Pd2Ga intermetallic (Pnma) / a learned potential, Reuss's bound at 300 K, on a structure that the potential relaxed and DFT didn't / MLFF Reuss bound on the bulk modulus at T = 300 K 165.9 GPa
ErGeNbO6 (P312) / PET-OMat, Reuss's bound at 300 K, on a structure that the potential relaxed and DFT didn't / MLFF Reuss bound on the bulk modulus at T = 300 K 144.7 GPa
perovskite F3KMg / a learned potential, Reuss's bound at 300 K, on a structure that the potential relaxed and DFT didn't / MLFF Reuss bound on the bulk modulus at T = 300 K 74.4 GPa; vs experimental value: bulk modulus 75.6 GPa (cubic perovskite, 298 K, adiabatic, from single-crystal elastic constants, ultrasonic pulse)
erbium aluminum molybdenum oxide (ErAlMoO6) (P312) / PET-OMat, Reuss's bound at 300 K, on a structure that the potential relaxed and DFT didn't / MLFF Reuss bound on the bulk modulus at T = 300 K 148.9 GPa
Li3HgTl2 intermetallic (P-3m1) / a learned potential, Reuss's bound at 300 K, on a structure that the potential relaxed and DFT didn't / MLFF Reuss bound on the bulk modulus at T = 300 K 30.7 GPa
manganese aluminum boride (Mn4AlB4) (Immm) / a learned potential, Reuss's bound at 300 K, on a structure that the potential relaxed and DFT didn't / MLFF Reuss bound on the bulk modulus at T = 300 K 202.7 GPa
Ca3MgO8Si2 (P21/c) / a learned potential, Reuss's bound at 300 K, on a structure that the potential relaxed and DFT didn't / MLFF Reuss bound on the bulk modulus at T = 300 K 100.7 GPa
W5SiB2 (I4/mcm) / a learned potential, Reuss's bound at 300 K, on a structure that the potential relaxed and DFT didn't / MLFF Reuss bound on the bulk modulus at T = 300 K 301.9 GPa
lanthanum nickel silicide (LaNiSi) (P213) / a learned potential, Reuss's bound at 300 K, on a structure that the potential relaxed and DFT didn't / MLFF Reuss bound on the bulk modulus at T = 300 K 94.1 GPa
Cs2KVF6 (Fm-3m) / PET-OMat, Reuss's bound at 300 K (on a structure that the potential relaxed and DFT didn't) / MLFF Reuss bound on the bulk modulus at T = 300 K 29 GPa
CaAgSn (Pnma) / a learned potential, Reuss's bound at 300 K, on a structure that the potential relaxed and DFT didn't / MLFF Reuss bound on the bulk modulus at T = 300 K 53.2 GPa
lithium molybdenum rhodium antimonide (Li4MoRh6Sb6) (Im-3m) / a learned potential, Reuss's bound at 300 K, on a structure that the potential relaxed and DFT didn't / MLFF Reuss bound on the bulk modulus at T = 300 K 115.6 GPa
lanthanum palladium germanide (La2Pd3Ge4) (Cmcm) / a learned potential, Reuss's bound at 300 K, on a structure that the potential relaxed and DFT didn't / MLFF Reuss bound on the bulk modulus at T = 300 K 107.6 GPa
Hf2Zr3Rh3N (P63/mcm) / a learned potential, Reuss's bound at 300 K, on a structure that the potential relaxed and DFT didn't / MLFF Reuss bound on the bulk modulus at T = 300 K 172.9 GPa
AuGa (Pnma) / PET-OMAD, Reuss's bound at 300 K (on a structure that the potential relaxed and DFT didn't) / MLFF Reuss bound on the bulk modulus at T = 300 K 108 GPa
Ca5La4Pd6 intermetallic (R3) / PET-OMat, Reuss's bound at 300 K, on a structure that the potential relaxed and DFT didn't / MLFF Reuss bound on the bulk modulus at T = 300 K 40.9 GPa